Calculated properties

| Compound | Case | Theory | Remark | Result |
|---|---|---|---|---|
| cyclo[CCCH2CH2CHCHCHCH2](ads) + O(ads) → cyclo[CCCH2CH2CCHCHCH2](ads) + OH(ads) on Rh(211) | - | optB88-vdW//rev-vdW-DF2 | not checked against measurements | surface reaction energy ΔE, each adsorbate in its own cell 0.29 eV |
| amorphous HfO2 surface with an OH density of 6.7 nm⁻² | reaction Hf(NMe2)4 → HfC8H24N4(H)* (in which the surface's O-H bond parts, with what it took from the surface in brackets; Hf(NMe2)4 = tetrakis(dimethylamido)hafnium) at a full inhibitor layer of iodoethane (bound by EtI → C2H5* + I*; 1.7 per nm²), less one molecule per cell,, supercell area of 1.19 nm² | HSE06-D3(BJ)//r2SCAN+rVV10 | not checked against measurements; one patch of a glass that a learned potential made | reaction energy to the adsorbed products, relative to the separated reactants -2.34 eV |
| hydroxylated α-cristobalite SiO2(101) (4.9 OH/nm², single silanols) | etch step (*O)3Sn(OH) + HF(g) → (*O)3SnF + H2O(g) (HF replacing OH; Sn in place of the reacting Si atom), in-plane cell area of 1.63 nm² | HSE06-D3(BJ)//r2SCAN+rVV10 with a CCSD(T) cluster correction | not checked against measurements | relative energy of the separated products (separated reactants = 0) -0.08 eV; final-state energy relative to the separated reactants (products still adsorbed) -0.77 eV; energy required to desorb the volatile reaction product 0.69 eV |
| conversion of the ring species cyclo[C(CH2CH3)(O)CHCHCHCHCH]* to cyclo[C(CH2CH3)(O)CHCCHCHCH]* with release of H* onto Ru(0001) | - | RPBE//rev-vdW-DF2 | not checked against measurements | surface reaction energy ΔE, each adsorbate in its own cell 0.36 eV |
| cyclo[C(CC)CHCH(O)CHCHCH](ads) + O(ads) → cyclo[C(CC)CCH(O)CHCHCH](ads) + OH(ads) on Mo(111) | - | r2SCAN+rVV10//rev-vdW-DF2 | not checked against measurements | surface reaction energy ΔE, each adsorbate in its own cell 0.26 eV |
| SiF2N(CH3)2* → N(CH3)2* + SiF2* on Si-terminated C54-TiSi2(111) | - | RPBE//rev-vdW-DF2 | not checked against measurements | surface reaction energy ΔE, each adsorbate in its own cell 0.62 eV |
| the reaction SiFN(CH3)2* → N(CH3)2* + SiF* on Ni/Si-terminated NiSi(111) | - | rev-vdW-DF2 | not checked against measurements; the surface itself rearranges | surface reaction energy ΔE, each adsorbate in its own cell -0.18 eV |
| elementary step AlH2F* + * → AlHF* + H* on W(110) | - | optB88-vdW//rev-vdW-DF2 | this method puts whole depositions too far uphill | surface reaction energy ΔE, each adsorbate in its own cell -0.13 eV |
| CH3OH* → CH3O* + H* on Al/Ni-terminated NiAl(110) | - | rev-vdW-DF2 | not checked against measurements | surface reaction energy ΔE, each adsorbate in its own cell -0.56 eV |
| elementary step BH2Cl* + * → BH2* + Cl* on Ir(111) | - | optB88-vdW//rev-vdW-DF2 | not checked against measurements | surface reaction energy ΔE, each adsorbate in its own cell -0.07 eV |
| CH3CHCH2(ads) → CH2CHCH2(ads) + H(ads) on Si-terminated CoSi2(111) | - | optB88-vdW//rev-vdW-DF2 | not checked against measurements | surface reaction energy ΔE, each adsorbate in its own cell -0.05 eV |
| the reaction H2O* + Cl* → HCl* + OH* on Mo/Si-terminated tetragonal MoSi2(110) | - | RPBE//rev-vdW-DF2 | not checked against measurements | surface reaction energy ΔE, each adsorbate in its own cell 0.91 eV |
| the reaction Al(N(CH3)2)(Me-amd)* → Al(Me-amd)* + N(CH3)2* on Al/Rh-terminated RhAl(110) | Me-amd: N,N'-dimethylacetamidinate | optB88-vdW//rev-vdW-DF2 | this method puts whole depositions too far uphill | surface reaction energy ΔE, each adsorbate in its own cell 0.53 eV |
| elementary step CHCHCHCHCH* + * → CHCHCCHCH* + H* on Ni(111) | - | RPBE//rev-vdW-DF2 | not checked against measurements | surface reaction energy ΔE, each adsorbate in its own cell -0.16 eV |
| pristine (100) surface of TiN | reaction HfCl4 → HfCl3* + Cl* at a full inhibitor layer of pyridine (bound by pyridine → C5H4N* + ½ H2; 4.5 per nm²), less one molecule per cell,, supercell area of 1.78 nm² | optB88-vdW//r2SCAN+rVV10 | not checked against measurements; other bonds change too | reaction energy to the adsorbed products, relative to the separated reactants -0.74 eV |
| the reaction ring-C6* → chain-C6* on Ru/Si-terminated CsCl-type RuSi(110) | chain-C6: a chain of bare carbon atoms, ring-C6: a ring of bare carbon atoms | r2SCAN+rVV10//rev-vdW-DF2 | not checked against measurements; the surface itself rearranges | surface reaction energy ΔE, each adsorbate in its own cell 0.19 eV |